First-principles data

Crystal	Space group	System	Method	Remark	Result
trigonal Ba<sub>3</sub>ScPb<sub>2</sub>O<sub>9</sub>	P-3m1, no. 164	Sb<sub>Pb</sub> defect, sublattice concentration 1/4	r²SCAN	-	density of states N(E) averaged over approximately E<sub>F</sub> ± 0.4 eV 0.567 states/eV per atom
B2CrO6Zn	#148	neutral native O interstitial, calculated in a cell of 40 atoms	r²SCAN	doubtful: the average over energy may be far from the value at the Fermi level itself, and can even change the other way	density of states N(E) averaged over approximately E<sub>F</sub> ± 0.4 eV 0.188 states/eV per atom; spin polarisation of the electronic states near the Fermi level 96.05 %
trigonal Nb<sub>2</sub>MoAlC<sub>2</sub>	P3m1, no. 156	neutral V<sub>Al</sub> defect (next to 6 Al, 3 Mo and 3 Nb), supercell size: 48 atoms	vdW-DF2	-	density of states N(E) averaged over approximately E<sub>F</sub> ± 0.4 eV 0.446 states/eV per atom
monoclinic Mg<sub>3</sub>La<sub>4</sub>Co<sub>2</sub>	P2/m, no. 10	neutral V<sub>La</sub> defect (15-fold site), supercell size: 36 atoms	GGA-PBEsol	-	density of states N(E) averaged over approximately E<sub>F</sub> ± 0.4 eV 0.910 states/eV per atom
ScNi4Ga	F-43m	Co substituting for Ni, 1 in 16	HSE06	-	density of states N(E) averaged over approximately E<sub>F</sub> ± 0.4 eV 0.500 states/eV per atom
monoclinic Mg<sub>2</sub>Pd<sub>3</sub>As<sub>2</sub>	C2/m, no. 12	-	GGA-PBEsol	-	density of states N(E) averaged over approximately E<sub>F</sub> ± 0.4 eV 0.375 states/eV per atom
Pd2Au16In9	I4mm	close pair	HSE06	-	density of states N(E) averaged over approximately E<sub>F</sub> ± 0.4 eV 0.281 states/eV per atom
cubic Pd<sub>3</sub>In<sub>7</sub>	Im-3m, no. 229	As<sub>Pd</sub> defect, sublattice concentration 1/12	r²SCAN+D3(BJ)	doubtful	density of states N(E) averaged over approximately E<sub>F</sub> ± 0.4 eV 0.245 states/eV per atom
monoclinic Ba<sub>4</sub>Se<sub>2</sub>IBr	P2/m, no. 10	neutral V<sub>I</sub> defect, supercell size: 32 atoms	GGA-PBEsol	-	density of states N(E) averaged over approximately E<sub>F</sub> ± 0.4 eV 0.481 states/eV per atom
Zr4C2SbS	P-6m2	neutral Zr vacancy (site 2 of 2), 32-atom cell	mBEEF	-	density of states N(E) averaged over approximately E<sub>F</sub> ± 0.4 eV 0.361 states/eV per atom
Sc3ZrGa12	P4/mmm	neutral Sc vacancy (site 1 of 2), 32-atom cell	HSE06	-	density of states N(E) averaged over approximately E<sub>F</sub> ± 0.4 eV 0.335 states/eV per atom
monoclinic Pt<sub>7</sub>Ni<sub>5</sub>	P2/m, no. 10	neutral V<sub>Pt</sub> defect (next to 7 Ni and 5 Pt), supercell size: 24 atoms	GGA-PBEsol	doubtful: it relaxed to a cell whose proportions differ from the given one's by over 8%	density of states N(E) averaged over approximately E<sub>F</sub> ± 0.4 eV 1.500 states/eV per atom; spin polarisation of the electronic states near the Fermi level -35.47 %; total spin magnetic moment of the cell 10.09 μB; highest spin moment of any atom 0.754 μB